Computed values

According to r2SCAN+U, Y3CoO6 (Cmc2_1, no. 36) has a Λ50 (r2SCAN+U phonon BTE, 300 K) of 34.2 nm and a 4-phonon to total scattering rate ratio τ_4ph⁻¹/τ_tot⁻¹ for heat-carrying modes (phonon BTE, r2SCAN+U, 300 K) of 5.5 %. According to r2SCAN+U, FeVMoO7 (P-1, no. 2) has a Λ50 (r2SCAN+U phonon BTE, 300 K) of 1.8 nm and a 4-phonon to total scattering rate ratio τ_4ph⁻¹/τ_tot⁻¹ for heat-carrying modes (phonon BTE, r2SCAN+U, 300 K) of 35.2 %. At the r2SCAN+U level, GdVO4 (I41/amd) shows a Λ50 (r2SCAN+U phonon BTE, 300 K) of 38.6 nm and a 4-phonon to total scattering rate ratio τ_4ph⁻¹/τ_tot⁻¹ for heat-carrying modes (phonon BTE, r2SCAN+U, 300 K) of 6.6 %. At the r2SCAN+U level, Cu11Mn13O32 (C2/m, no. 12) shows a Λ50 (r2SCAN+U phonon BTE, 300 K) of 35.8 nm and a 4-phonon to total scattering rate ratio τ_4ph⁻¹/τ_tot⁻¹ for heat-carrying modes (phonon BTE, r2SCAN+U, 300 K) of 6.0 %.